- Pt$_{3}$Si$_{2}$ (space group P-3m1), keeping the Ir$_{3}$Si$_{2}$ lattice: DFT-r2SCAN mean distance to the nearest neighbour 2.413 Å, mean distance from the Pt site to its first shell of neighbours 2.686 Å
- ZrZnCu (space group P-6m2), on the lattice of ZrAuCu: DFT-r2SCAN mean distance to the nearest neighbour 2.699 Å, mean distance from the Zn site to its 11 nearest neighbours 2.857 Å
- Ca$_{2}$LaTaO$_{6}$ (space group C2/m), under +3.38% shear between [100] and [010]: DFT-r2SCAN mean distance to the nearest neighbour 2.099 Å, shortest distance from Ca to its first shell of neighbours 2.334 Å, longest distance from Ca to its first shell of neighbours 2.477 Å
- C40 VSi2 (space group P6222), +2.25% shear strain between [11-20] and [1-100]: DFT-r2SCAN mean distance to the nearest neighbour 2.470 Å, shortest distance from V to its first shell of neighbours 2.487 Å, longest distance from V to its first shell of neighbours 2.680 Å
- Ca$_{2}$MgN$_{2}$ (space group C2/m), +1% biaxial strain parallel to (001), zero out-of-plane strain: DFT-HSE06 mean distance to the nearest neighbour 2.171 Å, shortest distance from Ca to its first shell of neighbours 2.338 Å, longest distance from Ca to its first shell of neighbours 3.074 Å
- CsClF$_{6}$ (space group R-3), +1.6% biaxial strain parallel to (0001), zero out-of-plane strain: DFT-r2SCAN mean distance to the nearest neighbour 1.971 Å, shortest distance from Cl to its first shell of neighbours 1.798 Å, longest distance from Cl to its first shell of neighbours 1.798 Å
- NaLi$_{2}$LaBi$_{2}$ (space group P-3m1), keeping the NaLi$_{2}$LaSb$_{2}$ lattice: DFT-r2SCAN mean distance to the nearest neighbour 2.935 Å, mean distance from the Bi site to its 10 nearest neighbours 3.152 Å
- Cs2Cu2Cl2IBr (space group Amm2), +4.5% uniaxial strain along [001], other dimensions held: DFT-HSE06 mean distance to the nearest neighbour 2.738 Å, shortest distance from Cs to its first shell of neighbours 3.509 Å, longest distance from Cs to its first shell of neighbours 3.535 Å
- ZrAuCd$_{4}$ (space group P6/mmm), keeping the ZrAuZn$_{4}$ lattice: DFT-r2SCAN mean distance to the nearest neighbour 2.619 Å, mean distance from the Cd site to its 3 nearest neighbours 2.479 Å
- orthorhombic perovskite YInO$_{3}$, under +1.5% shear between [001] and [010]: DFT-r2SCAN mean distance to the nearest neighbour 2.164 Å, shortest distance from O to its first shell of neighbours 2.130 Å, longest distance from O to its first shell of neighbours 2.313 Å
- ordered Sc$_{0.2}$In$_{0.6}$Ga$_{0.2}$N (space group R3m), -2.25% biaxial strain parallel to (0001), zero out-of-plane strain: DFT-HSE06 mean distance to the nearest neighbour 2.044 Å, shortest distance from In to its first shell of neighbours 2.099 Å, longest distance from In to its first shell of neighbours 2.148 Å
- Al2TeS4 (space group C2/m), on the lattice of Ga2TeS4: HSE06+D3 mean distance to the nearest neighbour 2.293 Å, mean distance from the Al site to its 4 nearest neighbours 2.279 Å
- AgAsSe (space group Pnma), keeping the AgSbSe lattice: DFT-r2SCAN mean distance to the nearest neighbour 2.506 Å, mean distance from the As site to its 4 nearest neighbours 2.629 Å
- GaAlB2N4 (space group Amm2), -2.25% biaxial strain in the (001) plane, other dimensions held: DFT-r2SCAN mean distance to the nearest neighbour 1.669 Å, shortest distance from Ga to its first shell of neighbours 1.864 Å, longest distance from Ga to its first shell of neighbours 1.868 Å
- ordered HgSe$_{0.75}$Te$_{0.25}$ (space group Pmm2), keeping the Cd$_{4}$Se$_{3}$Te lattice: DFT-r2SCAN mean distance to the nearest neighbour 2.680 Å, mean distance from the Hg site to its 4 nearest neighbours 2.703 Å
- KNaLiVS$_{4}$ (space group I-4), keeping the KNaLiVSe$_{4}$ lattice: DFT-r2SCAN mean distance to the nearest neighbour 2.496 Å, mean distance from the S site to its 3 nearest neighbours 2.587 Å
- YMnSi (space group P4/nmm), keeping the LaMnSi lattice: r2SCAN+D3(BJ) mean distance to the nearest neighbour 2.639 Å, mean distance from the Y site to its 8 nearest neighbours 3.107 Å
- Rb$_{2}$SeCl$_{6}$ (space group Fm-3m), keeping the Rb$_{2}$SnCl$_{6}$ lattice: DFT-r2SCAN mean distance to the nearest neighbour 2.679 Å, mean distance from the Se site to its 6 nearest neighbours 2.418 Å
- Al$_{5}$Sb$_{3}$Se$_{3}$ (space group Pmm2), keeping the Al$_{5}$As$_{3}$Se$_{3}$ lattice: DFT-r2SCAN mean distance to the nearest neighbour 2.400 Å, mean distance from the Sb site to its 4 nearest neighbours 2.537 Å
- Sc$_{3}$CoAl$_{3}$Ge$_{2}$ (space group P-62m), +1.5% biaxial strain parallel to (10-10), zero out-of-plane strain: DFT-r2SCAN mean distance to the nearest neighbour 2.600 Å, shortest distance from Al to its first shell of neighbours 2.535 Å, longest distance from Al to its first shell of neighbours 2.682 Å
- Ta$_{3}$InC (space group Cmcm): DFT-r2SCAN mean distance to the nearest neighbour 2.300 Å, lattice constant a 3.065 Å, lattice constant b 11.41 Å, lattice constant c 9.172 Å, mean distance from the In site to its 8 nearest neighbours 2.946 Å
- WAlO$_{4}$ (space group Cmmm), +3.6% biaxial strain parallel to (010), zero out-of-plane strain: DFT-r2SCAN mean distance to the nearest neighbour 1.931 Å, shortest distance from Al to its first shell of neighbours 1.913 Å, longest distance from Al to its first shell of neighbours 1.980 Å
- ordered Ca$_{2}$NCl$_{0.5}$I$_{0.5}$ (space group P-6m2), -3% axial strain along [11-20] at fixed cross-section: DFT-HSE06 mean distance to the nearest neighbour 2.593 Å, shortest distance from Ca to its first shell of neighbours 2.422 Å, longest distance from Ca to its first shell of neighbours 2.475 Å
- ordered AlP$_{0.5}$As$_{0.5}$ (space group R-3m), keeping the Ga$_{2}$PAs lattice: DFT-r2SCAN mean distance to the nearest neighbour 2.366 Å, mean distance from the Al site to its 4 nearest neighbours 2.445 Å